| Compound | Space group | Method | Remark | m_e* (HSE06, heaviest direction) [m_0] |
|---|---|---|---|---|
| O10P2Sn5 | P-1, triclinic | HSE06 | or more | 50 |